Calculated properties

* fluorinated m-HfO2(-111) with 18.3 F/nm², ligand transfer F* + Hhfac → hfac* + HF, which hands hfac to a top Hf atom (originally bonded to 5 F and 3 O), surface unit cell of 1.31 nm²: r2SCAN+rVV10 (remark: this method missed its lab check on barriers; includes a rearrangement after desorption; the barrier may be largely the molecule's release from another site; the starting site has a lower form; the surface is metastable, as it has a lower form) largest cumulative energy rise from any state to a later one on the reaction and desorption pathway 1.24 eV
* unpassivated Si(100) surface, p(2×2) reconstruction with buckled dimers, etch step (*Si)2(*SiF)SiF → the surface without it + SiF2(g) (SiF2 leaving, with its neighbour's F; once the site has reacted with 1 F2), surface unit cell of 1.18 nm²: r2SCAN+rVV10 (remark: this method missed its lab check on barriers; for the first to leave a perfect terrace; it's only for a move to another site; other bonds change too; the saddle may be that of another motion) largest cumulative energy rise from any state to a later one on the reaction and desorption pathway 4.77 eV
* W(110) with its terrace covered by 3.5 F per nm², etch step *WOF + *F → WOF2(g) (the W is an adatom, and takes F from the terrace), surface unit cell of 1.13 nm²: r2SCAN+rVV10 (remark: not checked against measurements; a structure isn't fully relaxed; its electronic state is in doubt; the open-shell product is less sure) largest cumulative energy rise from any state to a later one on the reaction and desorption pathway 5.66 eV
* α-quartz SiO2(0001) with 9.7 geminal silanols per nm², etch step (*O)Si(OH)3 + H2O(g) + H2O(g) → *OH + H2O(g) + Si(OH)4(g) (H2O breaking the last Si-O back bond, with a second H2O as the proton's relay; once the site has reacted with 1 H2O), 1.44 nm² cell: HSE06-D3(BJ)//r2SCAN+rVV10 with a ωB97M-V cluster correction (remark: r2SCAN+rVV10 missed its lab check on barriers; a better way to the gas may need less; a higher saddle may lie on the way) max(E_later − E_earlier) over all pairs of states on the reaction pathway, desorption included 2.35 eV
* hydroxylated tetragonal SrTiO3(001), SrO-ended, with 3.3 OH that bridge two Sr and 3.3 lattice OH per nm², etch step *Sr + *OH + HF(g) → *Sr-F + H2O(g) (HF turning OH into H2O, with its F going to Sr), 1.21 nm² cell: RPBE//r2SCAN+rVV10 (remark: not checked against measurements; a better way to the gas may need less; no saddle was found; the surface is metastable, as it has a lower form) largest cumulative energy rise from any state to a later one on the reaction and desorption pathway 0.69 eV
* outward diffusion of O at the Si-terminated MnP-type RhSi(011) surface, axes b < a < c, 1.3 O atoms/nm², from its most stable site up to 2.15 Å deep to that on the surface: r2SCAN+rVV10 on rescaled rev-vdW-DF2 geometries (remark: not checked against measurements) ZPE-uncorrected overall barrier 0.92 eV
* (0001)-oriented α-Al2O3 with a hydroxylated surface, 15.3 bridge-bonded OH per nm², reaction O-H* + Hf(NEtMe)4 → O-Hf(NEtMe)3* + HNEtMe (first ligand exchange), surface cell area 1.37 nm²: r2SCAN+rVV10 (remark: this method missed its lab check on barriers; includes a rearrangement after desorption) max(Ej − Ei) over all states i and later states j of the reaction path, including the desorbed state 0.48 eV
* N out-diffusion at the Ru(0001) surface, N coverage 5.2 atoms/nm² (3 per cell), most weakly bound atom moving from its most stable subsurface site (depth ≤ 2.15 Å) to its most stable surface site, the rest staying adsorbed: rev-vdW-DF2 (remark: not checked against measurements) ZPE-uncorrected overall barrier 0.91 eV, ZPE(TS) − ZPE(IS) -0.04 eV, pre-exponential factor at 300 °C 9.7e+12 s⁻¹